Calculated properties

FeAl (Pm-3m) (+2% uniaxial strain along [001]) was studied in MACE-MPA-0 (machine-learned potential), where its lowest optical phonon at the zone centre (negative if imaginary) equals 287.0 cm⁻¹.
Within HSE06@PBE, trigonal Al8P2As3Sb3 (P3m1, trigonal) (under uniaxial strain of +2.4% in the [0001] direction, other dimensions fixed) is found to have a calculated band gap of 0.89 eV.
Within CHGNet 0.3.0 (machine-learned potential), tetragonal LuNi2B2C (lutetium nickel borocarbide) (I4/mmm, tetragonal) ((001) biaxial strain, ε = +3%) is found to have an energy relative to the unstrained cell of 9.904 meV/atom and a mean in-plane stress, positive in tension of 4.717 GPa.
cubic Zr4C3N (Pm-3m, cubic) was studied in DFT-PBEsol, where its bulk modulus equals 246 GPa.
tetragonal RuHfSr2O6 (I4/m, tetragonal) (+1.2% [110] uniaxial strain) was studied in SevenNet-l3i5 (machine-learned potential), where its volume equals 13.3 Å³ per atom.
trigonal NbZrHfN3 (P3m1, trigonal) (+1.5% [0001] uniaxial strain) was studied in DFT-PBEsol, where its volume equals 11.3 Å³ per atom.
hexagonal WNbSe4 (P-6m2, hexagonal) was studied in GFN1-xTB (tight binding), where its volume equals 18.3 Å³ per atom.
trigonal AlBNAs (P3m1, trigonal) was studied in rev-vdW-DF2, where its density equals 3.554 g/cm³, its mean distance to the nearest neighbour equals 1.961 Å, its lattice constant a equals 2.971 Å, its lattice constant c equals 15.49 Å and its mean distance from the As site to its 3 nearest neighbours equals 2.339 Å.